With WC, we obtain for MgGaAlSeSTe2 (P1) (remark: doubtful: it includes the strain energy of another functional's geometry) an energy of mixing from MgGaAlSe2Te2 and MgGaAlS2Te2 in the P1 structure of 0.590 meV/atom.